{"formula": "orthorhombic Ag2CdS2Te2V", "sg": "Fmm2, no. 42", "xc": "optB88-vdW", "remark": "doubtful: it includes the strain energy of another functional's geometry", "formation energy [eV per atom]": -0.3}